Simulation summary

ωB97M-V//ωB97X-D3(BJ) gives gaseous NiH(acac) (name: (acetylacetonato)hydridonickel) a Ni 3d share of the extra electron's orbital in the relaxed anion of 85 %, a Ni 4s share of the extra electron's orbital in the relaxed anion of 13 % and a root-mean-square radius of the extra electron's orbital in the relaxed anion of 1.0 Å.

ωB97M-V//ωB97X-D3(BJ) gives gaseous NiCl2(py) (name: dichloro(pyridine)nickel) a Ni 3d share of the extra electron's orbital in the relaxed anion of 91 %, a Cl 3p share of the extra electron's orbital in the relaxed anion of 8 % and a root-mean-square radius of the extra electron's orbital in the relaxed anion of 1.0 Å.